DFT results

vdW-DF-C09 predicts that Sb substituting for Bi in IrInBi in F-43m (1 in 8) has a density of states N(E) averaged over approximately E_F ± 0.4 eV of 0.469 states/eV per atom. SevenNet-l3i5 (machine-learned potential) gives the LaRu₂Si₂ (101) surface in I4/mmm (slab thickness = 7.8 Å) a γ_surf of 1.90 J/m2.